DFT results

L12 AgAu3 [Pm-3m] / r²SCAN (remark: doubtful: it includes the strain energy of another functional's geometry) / ΔE_mix vs. Fm3̄m Au and Fm3̄m Ag: -62.65 meV/atom